Computed values

SnTe₃Tl₂ (Pnma, orthorhombic) / hybrid DFT (HSE06) / calculated minimum direct band gap 1.17 eV
PSr (P6̄2m, hexagonal) / DFT (r2SCAN) / net spin moment 0.00 μB/atom